DFT results

Formula; Space group; Method; Remark; Result
Ag1 As4 Cu3 La2; P-4m2, no. 115; DFT (r2SCAN); -; "mean Bader charge (La) 1.65 e; mean Bader charge (Cu) 0.06 e; mean Bader charge (Ag) -0.08 e; mean Bader charge (As) -0.85 e"
Ge4 Ir5 La2; Fmmm, no. 69; DFT (r2SCAN); -; "colour CIELAB (L*) 75; colour CIELAB (a*) 1; colour CIELAB (b*) 6; colour CIELAB (C*) 6"
H1 I1 Pa1 S1; R3m, no. 160; r2SCAN+rVV10; -; volume 23.5 Å³/atom
LiTlHfCl6; P-31c; hybrid DFT (HSE06); -; "computed least direct gap 4.58 eV; computed band gap with spin-orbit coupling 4.21 eV; computed least direct gap with spin-orbit coupling 4.43 eV"
Cl5 O2 Pa2; Cmmm, no. 65; r2SCAN+rVV10; -; distance to the next valence band of its spin 2.79 eV
K1 Mn1 S3 V1; Cmcm, no. 63; DFT (r2SCAN); With all its spins parallel, the crystal lies 169 meV per spin above this order in r2SCAN, which is far more than in the model. So its spins don't follow the model, and none of these values can be relied on; "mean spins with what they induce (Mn) 4.36 μB; mean spins with what they induce (V) 1.98 μB"
Al1 La3 Mg1 Te7; P63, no. 173; r2SCAN shifted to the HSE06 gap with spin–orbit coupling; -; "refractive index at 589 nm (across c) 3.53; refractive index at 589 nm (along c) 3.54"
AgTeSe4; P2/c; r2SCAN+rVV10; -; bulk modulus 39 GPa